CHF3 adsorbed on θ-TaN(0001), with a full layer of NH in the places of the next N (coverage 1.12 per nm², intact) was studied in r²SCAN+rVV10 (remark: an idealized termination), where its smallest interatomic distance between non-bonded adsorbate H and surface Ta atoms equals 3.41 Å, its largest-magnitude change in C-F bond length on adsorption (signed) equals 0.006 Å and its largest-magnitude change in C-H bond length on adsorption (signed) equals 0.001 Å.